Simulation summary

tetragonal As2LuSc(100) surface [I41/amd] by BEEF-vdW, on RPBE's structures -> O adsorption energy (BEEF-vdW) 0.10 eV
tetragonal Ag3Al2Cu2Ni(001) surface [P4/nmm], slab: large by BEEF-vdW, on RPBE's structures -> O adsorption energy (BEEF-vdW) 1.67 eV
hexagonal CoNi2(0001) surface [P63/mmc], slab: large by BEEF-vdW, on RPBE's structures -> O adsorption energy (BEEF-vdW) 0.34 eV
CaYPd6B [F-43m], (111) surface, slab: large by BEEF-vdW, on RPBE's structures -> O adsorption energy (BEEF-vdW) -0.17 eV
trigonal B3InSc2(0001) surface [P-3m1], slab: large by BEEF-vdW, on RPBE's structures -> O adsorption energy (BEEF-vdW) 0.29 eV
orthorhombic Hf2SSi3(010) surface [Cmcm], slab: large by BEEF-vdW, on RPBE's structures -> O adsorption energy (BEEF-vdW) 0.96 eV
orthorhombic Cu2IrZn(110) surface [Cmcm] by BEEF-vdW, on RPBE's structures -> O adsorption energy (BEEF-vdW) 0.83 eV, BEEF-vdW-computed energy of adsorption for CO -2.01 eV, BEEF-vdW adsorption energy of O relative to that of CO 2.84 eV
orthorhombic MgPt3Sn5(031) surface [Imm2], slab: large by BEEF-vdW, on RPBE's structures -> O adsorption energy (BEEF-vdW) 0.40 eV, BEEF-vdW-computed energy of adsorption for CO -0.70 eV, BEEF-vdW adsorption energy of O relative to that of CO 1.10 eV